Calculated properties

Calculations on Pt7Co3 in No. 123 with r2SCAN+rVV10 yield a formation energy of -0.1 eV/atom.
Calculations on Nb2HgPb3O9 in No. 8 with r²SCAN yield a formation energy of -1.9 eV/atom.
Calculations on MnIn8P7F48 in No. 1 with r²SCAN yield a formation energy of -2.6 eV/atom.
With r2SCAN+rVV10, we obtain for Ga2Sr2O5 in No. 46 a formation energy of -2.6 eV/atom.